Calculated properties

EtSH adsorbed on α-quartz SiO2(0001) with 9.7 F per nm², coverage 0.70 per nm², intact / r2SCAN+rVV10 / deformation energy of the substrate 0.02 eV / distortion energy of the adsorbate, E$_{dist}$,ads 0.00 eV / interaction energy of the strained adsorbate and surface in the distortion/interaction analysis -0.33 eV / E$_{c}$^nl contribution to E$_{ads}$ -0.17 eV
breaking of the Sn-O bond in a cluster model of SnO$_{2}$, Sn(OH)$_{3}$-OSn(OH)$_{3}$, on reaction with H$_{3}$PO$_{4}$ in the aqueous phase, 2 added explicit waters, c(etchant) = 1 mol/L, via initial addition of the new group to the metal / B3LYP-D4/C-PCM (remark: this method missed its lab check; rough, as its top isn't a saddle; the metal has fewer neighbors than in many solids, so may react far more easily than its film; the metal may hold too few waters; ωB97M-V's barriers on metals are below measured ones; forms with a further bridge, which can be much lower, were left out) / free energy rise between the two structures that determine the ωB97M-V barrier (25 °C) 45.9 kJ mol⁻¹
gas-phase ligand exchange Ru(Me-amd)2(CO)2 + BCl3 → Ru(Me-amd)Cl(CO)2 + BCl2N(C(CH3)(NCH3))(CH3), Me-amd: N,N'-dimethylacetamidinate / ωB97X-D3(BJ) / r(B–N) for the bond formed in the second product 1.57 Å / Mayer bond order (MBO) of the newly formed B–N bond in the second product 1.65 / Hirshfeld charge on B in the second product 0.12 e
Rh(acac)(CO)$_{2}$ adsorbed on the (211) surface of Rh precovered by O at 7.9 per nm², 1.78 nm² cell, acac: acetylacetonate / optB88-vdW//rev-vdW-DF2 (remark: the same calculation in rev-vdW-DF2 missed its lab check on clean surfaces; the surface itself rearranges) / adsorbate binding energy (negative = attractive) -1.86 eV
Si3N4 on the polar faces of GaN, Si atom (bonded to 3 N at 1.63 to 1.66 Å; 0.0 Å from the defect's centre; 4.9 Å into the amorphous Si3N4 from the interface at the N face (000-1) of GaN) at a Si dangling bond (backed by three N) (charge +1; 4.9 Å into the amorphous Si3N4 from the interface at the N face (000-1) of GaN) in a stack / DFT-HSE06 (remark: one small model of the interface) / IAO-derived net atomic charge q(Si) in the ground state 1.49 e
atomic I adsorbate on the NiAl(100) surface with Al termination / RPBE//rev-vdW-DF2 (remark: the same calculation in rev-vdW-DF2 missed its lab check on binding energies) / Gibbs adsorption energy within the harmonic approximation at 200 °C and 10 Pa -1.88 eV / Gibbs adsorption energy within the harmonic approximation at 300 °C and 10 Pa -1.67 eV / Gibbs adsorption energy within the harmonic approximation at 400 °C and 10 Pa -1.47 eV
SiCl$_{4}$* dissociation into SiCl$_{3}$* and Cl* on the Si-terminated (112) surface of tetragonal MoSi$_{2}$ with 5.6 preadsorbed I atoms per nm², periodic surface cell of 1.24 square nanometres / optB88-vdW//rev-vdW-DF2 (remark: the same calculation in rev-vdW-DF2 missed its lab check on clean surfaces' barriers; the barrier may be too high, as the path starts above the reactants' lowest state; the surface itself rearranges; the layer rearranges into a higher form than its reference, and a lower one may exist; the search may have missed a lower arrangement of the layer) / saddle-point energy with respect to the gaseous reactant 1.73 eV
rutile TiO2 in P42/mnm, Rh on Ti's site, charge +2, spin 3/2, about C2 symmetry, nucleus: O with 1 Rh at 1.82 Å and 2 Ti at 2.19 to 2.20 Å, 1.82 Å from the atom with the most spin, mean of 2 alike / r2SCAN on HSE06 geometries (remark: the ground state is unsure; in a test radical the isotropic part was over 25% off the all-electron value) / ¹⁷O isotropic hyperfine coupling constant -20.5 MHz / ¹⁷O anisotropic HFCC A$_{aniso}$ (A∥ = A$_{iso}$ + 2A_aniso) -15.6 MHz
Si on Al's site near the interface of amorphous Al2O3 on amorphous InGa3Zn2O8, 5.0 Å into the amorphous Al2O3 from interface 2, at a site bonded to 5 O / DFT-r2SCAN (remark: one site in one model; shallow levels aren't counted) / thermodynamically stable charge state for all Fermi levels in the gap of amorphous InGa$_{3}$Zn$_{2}$O$_{8}$ 1 e
cubic Y$_{2}$O$_{3}$, $\mathrm{Zr_{Y}}$-$\mathrm{V_{O}}$ associate, charge 0, spin 1/2, on the Y site with 6 O at a mean 2.28 Å, about C1 symmetry, nucleus: Zr with 5 O at 2.08 to 2.32 Å, part of the defect and with the most spin / DFT-HSE06 (remark: the isotropic part lacks core polarization) / axial hyperfine parameter b of ⁹¹Zr (defined by A∥ = a + 2b) -6.98 MHz
adsorbed PH$_{3}$ on Cu(100) with a c(2×2) Cl overlayer at 0.5 ML coverage in four-fold hollow sites, coverage 0.99 × 10¹⁴ cm⁻², molecular state / r2SCAN+rVV10 (remark: not checked against measurements) / electronic adsorption energy ΔE$_{ads}$, exothermic negative -0.17 eV
Ge dangling bond (backed by three O) after F addition, near the GeO$_{2}$/Ge(001) interface, distance from interface 2 into the amorphous GeO$_{2}$: 3.6 Å / DFT-r2SCAN (remark: one site in one model; a nearby site is lower; a lower state of another sort isn't counted; the site was built around H, so may be tight; a lower structure may be missing; not checked against measurements) / F binding energy (positive if bound) relative to interstitial F 4.5 Å into amorphous GeO$_{2}$, Fermi level at the VBM of Ge 2.07 eV / E$_{b}$,F (positive if bound) w.r.t. interstitial F 4.5 Å into amorphous GeO$_{2}$ at mid-gap E$_{F}$ of Ge 1.94 eV / F binding energy (positive if bound) relative to interstitial F 4.5 Å into amorphous GeO$_{2}$, Fermi level at the CBM of Ge 1.81 eV
hydrogen-terminated 4H-SiC(0001) with one Si-H bond per top-layer Si atom, etch step (*C)3Si• + CH3F(g) → (*C)3SiF + CH3(g) (the dangling bond taking F from CH3F), lateral cell size: 0.98 nm² / transition-state theory on HSE06-D3(BJ)//r2SCAN+rVV10 with a CCSD(T) cluster correction (remark: this method missed its lab check on barriers; a barrierless path may exist; on the hexagonally stacked one of this polytype's two terraces; semilocal DFT tends to lower or remove radicals' barriers) / log10 of the forward rate per vacant site (s⁻¹) from the gas at a reactant partial pressure of 1 Torr and 25 °C -9.3 / log10 of the forward rate per vacant site (s⁻¹) from the gas at a reactant partial pressure of 1 Torr and 250 °C -3.6 / log10 of the forward rate per vacant site (s⁻¹) from the gas at a reactant partial pressure of 1 Torr and 600 °C -0.4 / log10 of the rate constant in s⁻¹ for reaction from the adsorbed state at 25 °C -2.1
non-crystalline In–Ga–Zn oxide with [In]:[Ga]:[Zn] = 4:1:1, O atom (bonded to 3 In and 1 Zn at 2.15 to 2.24 Å), defect-free, melt-quenched sample 6 / HSE06 on r2SCAN geometries (remark: such values missed their lab check; a learned potential made the glass) / ¹⁷O quadrupole coupling C_Q (eQV_zz/h) -0.93 MHz
monoclinic ZrO$_{2}$, $\mathrm{Al_{Zr}}$-$\mathrm{Hf_{Zr}}$ associate, charge 0, spin 1/2, about C1 symmetry, nucleus: O with 1 Al at 1.85 Å and 2 Zr at 2.04 to 2.16 Å, 2.68 Å from the atom with the most spin / r2SCAN on HSE06 geometries (remark: a lower, rearranged state exists) / quadrupolar coupling constant χ of oxygen-17 -0.78 MHz / spin-up minus spin-down electron count in the atom's Voronoi cell 0.047 electrons
SiH$_{2}$I adsorbed at Co/Si-terminated CoSi(100) with 1.3 nm⁻² of pre-adsorbed iPr-amd, 1.56 nm² cell, iPr-amd: N,N'-diisopropylacetamidinate / RPBE//rev-vdW-DF2 (remark: the same calculation in rev-vdW-DF2 missed its lab check on clean surfaces) / formation energy referenced to gas-phase SiH$_{4}$, HI and H$_{2}$ -1.48 eV
decomposition of AlH(CH$_{3}$)$_{2}$* to AlH(CH$_{3}$)* + CH$_{3}$* on Al-terminated RuAl(100) with an overlayer of 14.9 Al atoms nm⁻², periodic surface cell of 1.07 square nanometres / harmonic transition-state theory on optB88-vdW//rev-vdW-DF2 (remark: the same calculation in rev-vdW-DF2 missed its lab check on clean surfaces' barriers; the barrier may be too high, as the path starts above the reactants' lowest state; the layer is metastable; further bonds break past the saddle) / log₁₀ of the forward rate constant k$_{f}$ (s⁻¹) at 200 °C 6.1 / log₁₀ of the forward rate constant k$_{f}$ (s⁻¹) at 300 °C 7.1 / log₁₀ of the forward rate constant k$_{f}$ (s⁻¹) at 400 °C 7.8 / common logarithm of the rate constant of the back reaction in s⁻¹ per site, at 300 °C and unit coverages 6.8 / log10 of the reaction probability per incident gas molecule at 300 °C 0.0
bare β-Ga$_{2}$O$_{3}$ (010) surface, intact adsorbed Hf(NMe2)4, surface coverage 0.73 nm⁻² / r2SCAN on r2SCAN+rVV10 geometries (remark: the surface is metastable, as it has a lower form; partly dissociated, with a bond stretched by over 18%; a bond of the surface opens) / adsorbate-induced vacuum level shift relative to the adsorbate-free surface -1.45 eV
reaction Sc(Me-amd)3* → Sc(Me-amd)2* + Me-amd* on Al/Sc-terminated Al3Sc(111) precovered with 6.9 CH3 per nm², 2.03 nm² cell, Me-amd: N,N'-dimethylacetamidinate / harmonic transition-state theory on RPBE//rev-vdW-DF2 (remark: the layer rearranges into a higher form than its reference, and a lower one may exist; no saddle, and the path may rise further; may be too fast, as any rise to the separated fragments isn't counted; the reactant is unbound in this method, so this means little) / log₁₀ of the forward rate constant k$_{f}$ (s⁻¹) at 200 °C -28.0 / log₁₀ of the forward rate constant k$_{f}$ (s⁻¹) at 300 °C -21.7 / log₁₀ of the forward rate constant k$_{f}$ (s⁻¹) at 400 °C -17.4
Ga at the Cu(111)/β-Si$_{3}$N$_{4}$(0001) coincidence interface, A = 0.50 nm² per solute, coincidence lattice of 9:1 surface meshes, azimuthal rotation 0°, Si$_{3}$N$_{4}$ strained by -0.3% and -0.3% / RPBE (remark: not checked against measurements; an idealized interface, with no sites tried inside the Si3N4) / solute binding energy at the most stable site relative to a substitutional site in bulk Cu, negative if bound -0.17 eV
polar orthorhombic (Pca21) Hf$_{0.5}$Zr$_{0.5}$O$_{2}$ with Sc on 9.38% of the cation sites and P on 9.38% of the cation sites, 0 GPa, Hf$_{13}$Zr$_{13}$Sc$_{3}$P$_{3}$O$_{64}$ quasirandom supercell, single configuration / DFT-r2SCAN (remark: not checked against measurements) / orientationally averaged ε$_{∞}$ 4.63
cubic Ag in #225, Be substituting for Ag at the (111) coherent twin boundary / r2SCAN (VASP) / Bader charge on Be at the site closest to the fault plane 0.8 e / distance from Be on the site closest to the fault plane to its nearest Ag neighbor 2.832 Å / distance of the Be atom from its nominal position when occupying the site nearest the fault plane 0.00 Å / beryllium Bader net charge away from the fault (bulk-like site) 0.8 e / smallest beryllium–silver separation well away from the fault 2.832 Å / Be off-site displacement (far from the fault plane) 0.00 Å
zinc-blende GaAs in F-43m, B on Ga's site next to O on As's site, charge 0, spin 1/2, about C3v symmetry, nucleus: As with 1 B at 2.06 Å and 3 Ga at 2.47 to 2.49 Å, 2.06 Å from the atom with the most spin, mean of 3 alike / r2SCAN on HSE06 geometries (remark: this charge is never the stable one; the isotropic part lacks core polarization; in a test radical the isotropic part was over 25% off the all-electron value) / A$_{iso}$(⁷⁵As) -17.2 MHz / ⁷⁵As dipolar hyperfine coupling A$_{dip}$ (A∥ = A$_{iso}$ + 2A_dip) 4.89 MHz
*MoO$_{2}$I$_{2}$ → *MoO$_{2}$I + *I on CO*-precovered Mo(321), 7.2 CO* nm⁻², periodic surface cell of 1.11 square nanometres / rev-vdW-DF2 (remark: this method missed its lab check on clean surfaces' barriers; the saddle has no imaginary mode on a rigid slab; the surface itself rearranges; the layer rearranges into a higher form than its reference, and a lower one may exist) / saddle-point energy with respect to the gaseous reactant -4.59 eV / change in transition-state energy from the clean surface, with both energies relative to the gas 2.28 eV
cubic Mg$_{3}$CdTe$_{4}$ in #215, $\mathrm{S_{Te}}$, ordered alloy / DD-RSH-CAM / single stable charge state of the dopant 0.00 e
ZrSiO4 in I41/amd, La on Zr's site next to interstitial H, charge -1, spin 1/2, about C1 symmetry, nucleus: O with 1 Si at 1.60 Å and 2 Zr at 2.15 to 2.20 Å, 2.15 Å from the atom with the most spin / DD-PBE0 on HSE06 geometries (remark: this charge is never the stable one) / ¹⁷O isotropic hyperfine coupling constant 4.93 MHz / ¹⁷O anisotropic HFCC A$_{aniso}$ (A∥ = A$_{iso}$ + 2A_aniso) -2.27 MHz / spin-up minus spin-down electron count in the atom's Voronoi cell 0.042 electrons
the gas-phase protolysis Ti(CH3O)F3 + CH3OH → Ti(CH3O)2F2 + HF / r2SCAN-D4//ωB97X-D3(BJ) (remark: the same calculation in ωB97M-V missed its lab check on activation energies; the saddle lies below the separated products) / ΔH‡ (298 K, singlet path, vs. separated reactants) 7.2 kJ mol⁻¹
2H-AlN, $\mathrm{Y_{Al}}$-$\mathrm{V_{Al}}$ associate, charge -1, spin 1, about Cs symmetry, nucleus: Y with 5 N at 2.10 to 2.59 Å, part of the defect, 4.19 Å from the atom with the most spin / r2SCAN on HSE06 geometries / spin-up minus spin-down electron count in the atom's Voronoi cell 0.007 electrons
cuprite Cu$_{2}$O, $\mathrm{Na_{Cu}}$-$\mathrm{Zn_{Cu}}$ associate, most stable configuration of each charge state / DFT-HSE06 (remark: not checked against measurements) / change in defect formation energy at -1.5% volumetric strain under hydrostatic deformation, charge state +1, Fermi level at the VBM 112 meV / change in defect formation energy at +1.5% volumetric strain under hydrostatic deformation, charge state +1, Fermi level at the VBM -112 meV / formation energy shift for q = +1 at E$_{F}$ = E$_{V}$ under -2% in-plane biaxial strain on (001), energetically preferred orientation 92 meV / formation energy shift for q = +1 at E$_{F}$ = E$_{V}$ under +2% in-plane biaxial strain on (001), energetically preferred orientation 42 meV / change in defect formation energy at -1% strain under uniaxial stress along [110] for charge state +1, most favorable orientation, Fermi level at the VBM 13 meV / change in defect formation energy at +1% strain under uniaxial stress along [110] for charge state +1, most favorable orientation, Fermi level at the VBM -8 meV
non-crystalline In–Ga–Zn oxide with [In]:[Ga]:[Zn] = 1:2:1, Zn atom (bonded to 4 O; 3.91 Å from the defect) at interstitial H (charge -1; as H on metal; nearest metals Ga at 1.6 Å, Ga at 1.8 Å, Ga at 2.8 Å, In at 3.0 Å and Ga at 3.2 Å) / DFT-r2SCAN (remark: such values missed their lab check; a learned potential made the glass; usually not the lowest form at this charge) / ⁶⁷Zn quadrupole coupling constant (C_Q) -18.0 MHz / quadrupolar asymmetry 0.68
Ge(111) with a monolayer of H (one on each outermost Ge atom), etch step (*Ge)GeH(OH)2 + H2O(g) → *GeH + GeH(OH)3(g) (H2O breaking the last Ge-Ge back bond), lateral cell size: 1.25 nm² / transition-state theory on rev-vdW-DF2//r2SCAN+rVV10 (remark: r2SCAN+rVV10 missed its lab check on barriers) / log10 of the forward rate per vacant site (s⁻¹) from the gas at a reactant partial pressure of 1 Torr and 25 °C -16.9 / log10 of the forward rate per vacant site (s⁻¹) from the gas at a reactant partial pressure of 1 Torr and 250 °C -8.6 / log10 of the forward rate per vacant site (s⁻¹) from the gas at a reactant partial pressure of 1 Torr and 600 °C -4.1 / log10 of the rate constant in s⁻¹ for reaction from the adsorbed state at 25 °C -12.4 / log10 of the rate constant in s⁻¹ for reaction from the adsorbed state at 250 °C -1.7 / log10 of the rate constant in s⁻¹ for reaction from the adsorbed state at 600 °C 4.0
polar orthorhombic (Pca21) Hf0.5Zr0.5O2 with Zn on 3.12% of the cation sites and W on 3.12% of the cation sites, stress-free, one quasi-random Hf15Zr15ZnWO64 cell, single domain, axis 1 the long one and 3 along the polarization as counted from fluorite / DFT-PBEsol (remark: not checked against measurements) / elastic tensor component C$_{11}$ 346 GPa / elastic tensor component C$_{22}$ 372 GPa / elastic tensor component C$_{33}$ 363 GPa / elastic tensor component C$_{23}$ 124 GPa / elastic tensor component C$_{13}$ 105 GPa / elastic tensor component C$_{12}$ 136 GPa